Simulation summary

## V2CGe (R3m, No. 160)
DFT-r2SCAN results
lattice parameter a: 2.968 angstrom
cell parameter along the c axis: 18.39 angstrom
ρ: 6.625 g/cm³
mean distance to the closest neighbouring atom: 2.172 angstrom
separation of the closest pair of atoms: 2.025 angstrom
lab value: V2CGe (P63/mmc): density 6.49 g/cm³ (theoretical density from lattice parameters)

## Lu2Ba2O5 (P4/mmm, No. 123), Sc substitutional on Lu, 1 in 8
DFT-HSE06 results
lattice parameter a: 4.283 angstrom
cell parameter along the c axis: 8.468 angstrom
mean dopant-site bond length (CN = 5): 2.066 angstrom
relative change in volume per atom: 0.008 %

## PbFAt, Ge substitutional on Pb in a sheet, 1 in 8
DFT-r2SCAN results
lattice parameter a: 4.209 angstrom
distance between the outermost atomic planes: 6.399 angstrom
mean dopant-site bond length (CN = 4): 2.110 angstrom
relative variation of the area per atom: -1.349 %

## Hf5S2Se6Te2 (P3m1)
r2SCAN+D3(BJ) results
lattice parameter a: 3.764 angstrom
cell parameter along the c axis: 31.39 angstrom

## AlPd8, (001) slab, about 8 Å thick
DFT-PBEsol results
lattice parameter a: 8.200 angstrom
mean distance to the closest neighbouring atom: 2.633 angstrom
distance between the outermost atomic planes: 5.755 angstrom

## HfCu2Se2Te (P-1, No. 2), I substitutional on Se (next to 3 Cu and 1 Hf), 1 in 8
DFT-r2SCAN results
lattice parameter a: 3.952 angstrom
b-axis lattice constant: 7.259 angstrom
cell parameter along the c axis: 10.08 angstrom
mean dopant-site bond length (CN = 4): 2.745 angstrom
relative change in volume per atom: 0.938 %

## CaH4SeO6 (C2/c, No. 15)
DFT-HSE06 results
lattice parameter a: 6.618 angstrom
b-axis lattice constant: 15.46 angstrom
cell parameter along the c axis: 5.830 angstrom

## AuKH3 (I4/mmm, No. 139), Zn substitutional on Au (4-fold site), 1 in 8
DFT-PBEsol results
lattice parameter a: 5.668 angstrom
cell parameter along the c axis: 8.170 angstrom
relative change in volume per atom: -1.382 %

## A15 InNb3, Ir substitutional on In, 1 in 8
DFT-r2SCAN results
lattice parameter a: 5.286 angstrom
mean dopant-site bond length (CN = 12): 2.893 angstrom
relative change in volume per atom: -1.165 %

## Ga2GeBi (I-42d, No. 122)
DFT-PBEsol results
lattice parameter a: 5.996 angstrom
cell parameter along the c axis: 11.98 angstrom

## In5Ag4 (C2/m, No. 12)
DFT-PBEsol results
lattice parameter a: 10.61 angstrom
b-axis lattice constant: 3.278 angstrom
cell parameter along the c axis: 11.70 angstrom
ρ: 8.665 g/cm³
mean distance to the closest neighbouring atom: 2.833 angstrom
conventional-cell β: 108.7 °

## Pd4MoV (P4/mmm, No. 123)
DFT-r2SCAN results
lattice parameter a: 2.730 angstrom
cell parameter along the c axis: 11.78 angstrom
ρ: 10.83 g/cm³
mean distance to the closest neighbouring atom: 2.694 angstrom
mean interatomic distance between molybdenum and its 12 nearest neighbouring atoms: 2.743 angstrom

## SnInBaH (P3m1, No. 156)
DFT-HSE06 results
lattice parameter a: 4.767 angstrom
cell parameter along the c axis: 5.434 angstrom
ρ: 5.774 g/cm³
mean distance to the closest neighbouring atom: 2.373 angstrom
mean interatomic distance between barium and its 3 nearest neighbouring atoms: 2.786 angstrom

## Pt9Ca2Sr (C2/m, No. 12), Mg substitutional on Ca, 1 in 6
DFT-r2SCAN results
lattice parameter a: 9.367 angstrom
b-axis lattice constant: 5.407 angstrom
cell parameter along the c axis: 9.304 angstrom
mean dopant-site bond length (CN = 16): 3.198 angstrom
relative change in volume per atom: -0.664 %

## NdN (Fm-3m)
DFT-PBEsol results
lattice parameter a: 4.977 angstrom
ρ: 8.526 g/cm³
mean distance to the closest neighbouring atom: 2.489 angstrom
separation of the closest pair of atoms: 2.489 angstrom
lab value: a = 5.14 Å (NaCl type, structure type probable), density 7.693 g/cm³ (X-ray)

## Sn2Zn (I4/mcm, No. 140), Ga substitutional on Zn, 1 in 8
DFT-r2SCAN results
lattice parameter a: 7.459 angstrom
cell parameter along the c axis: 5.041 angstrom
mean dopant-site bond length (CN = 2): 2.511 angstrom
relative change in volume per atom: 0.906 %